With r2SCAN, we obtain for a neutral N vacancy in Ca2CrN3 [P-1] (site 2i at 0.31 0.9 0.49, N-rich) a ΔE_f of 2.7 eV.

With r2SCAN, we obtain for a neutral Co-site vacancy in VCoB₃ (vanadium cobalt boride) [Cmcm, #63] (Co-rich) a ΔE_f of 2.0 eV.

With r²SCAN+rVV10, we obtain for a neutral Al-site vacancy in SrGaAlSe₄ (strontium gallium aluminum selenide) [P4/nbm, #125] (Al-rich) a ΔE_f of 5.1 eV.

Calculations on a neutral O-site vacancy in trivanadium pentoxide (V₃O₅) [P2/c, #13] (site 4g at 0.42 0.15 0.86, O-rich) with r²SCAN+U yield a ΔE_f of 5.2 eV.

With r²SCAN+U, we obtain for a neutral O-site vacancy in perovskite gadolinium nickelate [Pnma, #62] (site 8d at 0.2 0.55 0.7, O-rich) a ΔE_f of 2.1 eV.

With r2SCAN, we obtain for a neutral Zn-site vacancy in Zn₂Ge₃O₈ [C2/m, #12] (Zn-rich) a ΔE_f of 6.7 eV.

With r2SCAN, we obtain for a neutral Zn-site vacancy in ζ-FeZn₁₃ (site 8j at 0.08 0.29 0.81, Zn-rich) a ΔE_f of 0.5 eV.

With r2SCAN, we obtain for a neutral Ca-site vacancy in intermetallic CaZnSn [P6₃mc, #186] (Ca-rich) a ΔE_f of 2.1 eV.

Calculations on a neutral W-site vacancy in ordered W₀.₅Mo₀.₅Se₂ [P-6m2, #187] (W-rich) with r²SCAN+rVV10 yield a ΔE_f of 5.4 eV.

With r²SCAN+rVV10, we obtain for a neutral Bi vacancy in alpha-Bi2O2(SeO3) [Aem2] (site 4c at 0.38 0.25 0.47, Bi-rich) a ΔE_f of 5.7 eV.

With r2SCAN, we obtain for a neutral P-site vacancy in divanadium phosphide (V₂P) [Pnma, #62] (P-rich) a ΔE_f of 3.4 eV.

Calculations on a neutral C-site vacancy in Nb₃AlC₂ (niobium aluminum carbide) [P6₃/mmc, #194] (C-rich) with r2SCAN yield a ΔE_f of 1.5 eV.

Calculations on a neutral Hf-site vacancy in dihafnium silicide (Hf₂Si) [I4/mcm, #140] (Hf-rich) with r2SCAN yield a ΔE_f of 4.8 eV.

Calculations on a neutral Ba-site vacancy in Ba₂ZnOsO₆ (barium zinc osmium oxide) [Fm-3m, #225] (Ba-rich) with r2SCAN yield a ΔE_f of 7.1 eV.

Calculations on a neutral Ta-site vacancy in double perovskite barium lutetium tantalate (Ta-rich) with r2SCAN yield a ΔE_f of 17.8 eV.

With r2SCAN, we obtain for a neutral Ge-site vacancy in Pd₂₁Ge₈ (palladium germanide) [I4₁/a, #88] (site 16f at 0.1 0.05 0.68, Ge-rich) a ΔE_f of 2.5 eV.

Calculations on a neutral Cd-site vacancy in ordered CdTe₀.₅Se₀.₅ [P-4m2, #115] (Cd-rich) with r²SCAN+rVV10 yield a ΔE_f of 2.9 eV.

Calculations on a neutral In vacancy in InSn2Br5 [I4/mcm] (In-rich) with r²SCAN+rVV10 yield a ΔE_f of 1.9 eV.

Calculations on a neutral Ni-site vacancy in C15 LuNi₂ (Ni-rich) with r2SCAN yield a ΔE_f of 2.3 eV.

With r2SCAN, we obtain for a neutral Zn-site vacancy in brannerite-type zinc metavanadate [C2/m, #12] (Zn-rich) a ΔE_f of 6.5 eV.

Calculations on a neutral Sc vacancy in ScCrC2 [P63/mmc] (Sc-rich) with r2SCAN yield a ΔE_f of 4.1 eV.

Calculations on a neutral O-site vacancy in monoclinic YAM (site 4e at 0.43 0.24 0.62, O-rich) with r2SCAN yield a ΔE_f of 6.1 eV.

Calculations on a neutral Mn-site vacancy in intermetallic ScMn₆Sn₆ [P6/mmm, #191] (Mn-rich) with r2SCAN yield a ΔE_f of 0.7 eV.

Calculations on a neutral Hg-site vacancy in intermetallic LiEr₃Hg₂ [Cmmm, #65] (Hg-rich) with r2SCAN yield a ΔE_f of 2.2 eV.

Calculations on a neutral Bi-site vacancy in bismuth oxyselenide (Bi₂O₂Se) [I4/mmm, #139] (Bi-rich) with r2SCAN yield a ΔE_f of 3.6 eV.

Calculations on a neutral Ti-site vacancy in Ba₃Ti₃O₆(BO₃)₂ [P-62m, #189] (Ti-rich) with r2SCAN yield a ΔE_f of 13.3 eV.

Calculations on a neutral Cu-site vacancy in LuCuO₃ (lutetium copper oxide) [Pnma, #62] (Cu-rich) with r2SCAN yield a ΔE_f of 4.2 eV.

Calculations on a neutral Zn-site vacancy in intermetallic LiPmSmZn [P4mm, #99] (Zn-rich) with r2SCAN yield a ΔE_f of 1.8 eV.

Calculations on a neutral Au vacancy in Y3Au7Ga4 [C2/m] (site 2c at 0 0 0.5, Au-rich) with r2SCAN (remark: ends as Ga on Au's site beside a vacancy of Ga) yield a ΔE_f of 0.9 eV.

Calculations on a neutral Hg-site vacancy in intermetallic YbHgSn [P6₃mc, #186] (Hg-rich) with r2SCAN yield a ΔE_f of 0.5 eV.

With r2SCAN, we obtain for a neutral Si-site vacancy in YAgSi (yttrium silver silicide) [P-62m, #189] (site 1a at 0 0 0, Si-rich) a ΔE_f of 1.6 eV.

Calculations on a neutral In vacancy in monoclinic InVO4 [C2/m] (site 4g at 0 0.19 0, In-rich) with r2SCAN yield a ΔE_f of 7.9 eV.